formula & space group & theory & result \\
\hline
Dy₂Ge₂Mg & P4/mbm & r2SCAN meta-GGA & unscreened intraband plasma energy 2.72 eV; minimum Drude plasma frequency over polarization directions 2.37 eV; energy of the lowest plasmon mode 14.90 eV; fraction of incident sunlight absorbed by an opaque specimen 53 %; fraction of daylight transmitted by a 10-nm-thick film 23 %; energy width ΔE of the hyperbolic window 0.00 eV \\
Al₃MnNb₂ & P6₃/mmc & r2SCAN meta-GGA & average net Bader charge per Nb atom 0.48 e; average net Bader charge per Mn atom -1.27 e; average net Bader charge per Al atom 0.11 e \\
O₇Tl₃W & Cmcm & r2SCAN meta-GGA & plasma frequency 1.77 eV; √⟨v_F²⟩ 4.46 ×10⁵ m/s; figure of merit ρ0λ 73.1 ×10⁻¹⁶ Ω m²; ωp,min 0.55 eV; highest plasma frequency ωp in any direction 2.91 eV; product of bulk resistivity and mean free path (ρ0λ) along the optimal axis 27.6 ×10⁻¹⁶ Ω m² \\
YNi4Pt & F-43m & r2SCAN meta-GGA & atomic volume 13.5 Å3/atom \\